Calculated properties

monoclinic Ag2 Au2 Cu1 Ni4 (space group C2/m, monoclinic) by PBEsol -> density of states within about 0.4 eV of the Fermi level 1.288 states/eV per atom, spin polarisation near the Fermi level -25.86 %, largest spin moment on one atom 0.299 μB, energy of mixing from Ni4Au2Ag3 and Ni4Au2Cu3 in the C2/m structure -1.368 meV/atom